Task: estimate the DFT-r2SCAN result for CaV2O5 (space group Pmmn) (remark: not the ground state).
Answer: enthalpy of formation -2.94 eV atom⁻¹